{"compound": "NiAs-type AuSn", "experiment": "band gap 0 eV (B8_1, a metal, no gap)", "method": "HSE12", "computed E_g [eV]": 0.00}
{"compound": "tetragonal Ir3ZnGa2", "space_group": "P4/mmm", "method": "HSE12s", "D(E) averaged from about 0.2 eV below to about 0.2 eV above E_F [states/eV per atom]": 0.139}
{"compound": "orthorhombic WNbC2", "space_group": "Pmm2", "method": "r2SCAN", "lowest zone-center optical phonon frequency (negative if imaginary) [1/cm]": 172.3}
{"compound": "antiperovskite Sr3SnO", "method": "HSEsol", "remark": "doubtful: the gap is so narrow that the bands may be crossed or inverted", "computed smallest direct gap [eV]": 0.126}
{"compound": "tetragonal K2TeCl4", "space_group": "I4/mmm", "method": "LDA", "bulk modulus B_0 [GPa]": 18}
{"compound": "CsMgBr3", "space_group": "P63/mmc", "method": "HSE06", "average volume per atom [A^3/atom]": 34.2}
{"compound": "tetragonal Ti2Co", "space_group": "I4/mmm", "system": "at a pressure of 4 GPa", "method": "r2SCAN+rVV10", "magnetic moment per atom [μB/atom]": 0.18}
{"compound": "trigonal TiSnS4", "space_group": "P-3m1", "system": "(0001) biaxial strain, ε = +0.75%", "method": "SOGGA11-X", "computed smallest direct gap [eV]": 3.080}
{"compound": "tetragonal Ti4Mo", "space_group": "I4/m", "method": "AM05", "remark": "doubtful: it includes the strain energy of another functional's geometry", "ΔH_f [eV per atom]": -0.03}
{"compound": "Ru2Pt3", "space_group": "R-3m", "method": "HSE06", "D(E) averaged from about 0.2 eV below to about 0.2 eV above E_F [states/eV per atom]": 0.773}
{"compound": "cubic PbZn3Te4", "space_group": "P-43m", "method": "PBEsol", "second-order elastic constant C11 [GPa]": 50.73, "second-order elastic constant C12 [GPa]": 35.68, "second-order elastic constant C44 [GPa]": -0.40}
{"compound": "AlBiO4", "space_group": "Cmmm", "method": "r2SCAN", "computed smallest direct gap [eV]": 0.352}
{"compound": "rhombohedral Mg2Cd3SeTe4", "space_group": "R3m", "system": "+2.4% equibiaxial strain in (10-10), other strain components zero", "method": "PET-MAD-S 1.6 (machine-learned potential)", "remark": "without LO-TO splitting", "highest Γ-point phonon frequency [1/cm]": 288}
{"compound": "tetragonal BaRh2GaAs", "space_group": "I4mm", "method": "HSE06", "second-order elastic constant C33 [GPa]": 64.33, "second-order elastic constant C44 [GPa]": 45.12, "ν (Hill average)": 0.230, "longitudinal wave speed c_L in a polycrystal [km/s]": 4.069, "isotropic aggregate V_S [km/s]": 2.409, "Debye temperature (elastic) [K]": 287.3}
{"compound": "Mn6ZnGaSn4", "space_group": "P6/mmm", "method": "r2SCAN", "remark": "doubtful", "lowest zone-center optical phonon frequency (negative if imaginary) [1/cm]": 65.14}
{"compound": "orthorhombic Nb4Pt", "space_group": "Fmmm", "method": "MS1", "average volume per atom [A^3/atom]": 17.1}
{"compound": "Ba2AuSb", "space_group": "Amm2", "method": "rVV10", "remark": "doubtful: it includes the strain energy of another functional's geometry", "energy relative to the Fm-3m phase [meV/atom]": 78.24}
{"compound": "rhombohedral SnC", "space_group": "R3m", "method": "HSE06", "computed E_g [eV]": 1.62}
{"compound": "Al4Sb3As", "space_group": "R-3m", "method": "PET-OMAD-S (machine-learned potential)", "lowest zone-center optical phonon frequency (negative if imaginary) [1/cm]": 58.91}
{"compound": "triclinic Ti3GeN4O2", "space_group": "P1", "method": "PBEsol", "remark": "doubtful", "m_e* [m_0]": 2.38}
{"compound": "tetragonal SrZn3Si", "space_group": "I4mm", "method": "PBEsol", "average volume per atom [A^3/atom]": 18.7}
{"compound": "trigonal VSnS2Se2", "space_group": "P-3m1", "system": "(0001) biaxial strain, ε = -1%", "method": "LDA", "D(E) averaged from about 0.2 eV below to about 0.2 eV above E_F [states/eV per atom]": 0.345, "spin polarisation near the Fermi level [%]": 46.92, "maximum local spin moment [Bohr magnetons]": 1.012}
{"compound": "orthorhombic SnTe", "space_group": "Pnma", "method": "LDA", "D(E) averaged from about 0.2 eV below to about 0.2 eV above E_F [states/eV per atom]": 0.038}
{"compound": "triclinic Gd5ScTeO12", "space_group": "P1", "method": "r2SCAN", "longitudinal wave speed c_L in a polycrystal [km/s]": 5.699, "isotropic aggregate V_S [km/s]": 3.042, "Debye temperature (elastic) [K]": 422.1}